compound & system & method & remark & E$_{a}$(vacancy hop) − E$_{a}$(Ru self-hop), from barrier difference minus vacancy binding [eV] \\
\hline
Pd on Ru's site in amorphous Ru70Ta30 & mean over sites & r2SCAN & this method missed its lab check; a learned potential made the glass; sites were chosen for an easy hop of the host's atom & -0.52 \\